First-principles data

Within PW91, trigonal NbO9Sr3Ta2 [P-3m1] is found to have an electronic DOS in a window of about ±0.4 eV centered on the Fermi energy of 0.229 states/eV per atom.
Within PBEsol+D3, triclinic AlGa6InN8 [P1] (remark: doubtful: it includes the strain energy of another functional's geometry) is found to have a mixing energy relative to InGa3N4 and AlGa3N4 in the Cm structure of 0.782 meV/atom.
Within DFT (PBE), the (100) surface of PtNiGeSi [Pmn21] (5.4 Å film) is found to have a mean nearest-neighbor separation of 2.347 Å, a separation of the film's two opposite outermost atomic planes of 3.553 Å and a minimum distance between any two atoms of 2.294 Å.
Within DFT (PBE), the neutral Mg vacancy in cubic perovskite rubidium magnesium trifluoride (35-atom simulation cell) is found to have a total spin moment per cell of 2 Bohr magnetons and a max. atomic spin moment ms of 0.188 Bohr magnetons.
Within PBE+D3(BJ), a two-dimensional crystal of monoclinic HfSe2Te2Zr [Pm] (1-layer-thick film) is found to have an enthalpy of formation of -0.97 eV per atom.
rhombohedral PtRh (10-10) [R-3m] (6.3 Å thin film) was studied in DFT (PBEsol), where its calculated VBM–CBM gap equals 0.00 eV.
Within PBE+D3(BJ), 2H-tantalum disulphide [P63/mmc] is found to have a length of lattice vector a of 3.301 Å, a unit-cell parameter c of 12.03 Å, a crystal density of 7.170 g/cm^3, a mean nearest-neighbor separation of 2.467 Å and an average interlayer spacing of 6.016 Å. Experimentally, it has a = 3.315, c = 12.1 Å (2H(a)) and a density of 6.86 g/cm³ (hexagonal).
orthorhombic Al2GaNP2 (100) [Imm2] (9.0 Å thin film) was studied in DFT-LDA, where its calculated smallest direct gap equals 0.792 eV.
A neutral native C interstitial in 4H-carborundum (72-atom simulation cell) was studied in HSE06@PBE, where its calculated occupied-unoccupied gap equals 0.993 eV, its total spin moment per cell equals 1.996 Bohr magnetons and its max. atomic spin moment ms equals 0.219 Bohr magnetons.
tetragonal cadmium monoxide (001) [P42/mnm] (7.2 Å thin film) was studied in DFT (PBEsol), where its calculated smallest direct gap equals 0.627 eV. Experiment gives bulk CdO (rocksalt, Fm-3m) a smallest direct gap of 2.3 eV (optical band gap).
Within hybrid DFT (HSE06), Pb at the Y position in tetragonal Ga2InN4Y [I-4] (1 out of 4) (remark: doubtful) is found to have a calculated largest energy gap near the Fermi level of 1.177 eV, a total spin moment per cell of 0.500 Bohr magnetons and a max. atomic spin moment ms of 0.078 Bohr magnetons.
Within DFT (r2SCAN), a sheet of BN [P-6m2] (3 layers) is found to have an IP of 6.01 eV.